{"formula": "the reaction RuO(OH)* + H* → RuO* + H2O* on Al/Ru-terminated RuAl(110)", "xc": "harmonic transition-state theory on rev-vdW-DF2", "remark": "this method missed its lab check on barriers; the saddle is only one stage's, and another may be higher; DFT didn't follow the whole path", "log10 of the forward rate constant in site⁻¹ s⁻¹ at 200 °C and unit coverages": -4.4, "log10 of the forward rate constant in site⁻¹ s⁻¹ at 300 °C and unit coverages": -1.1, "log10 of the forward rate constant in site⁻¹ s⁻¹ at 400 °C and unit coverages": 1.1, "log10 of the reverse reaction rate per site in s⁻¹ at unit coverages and 300 °C": 7.4}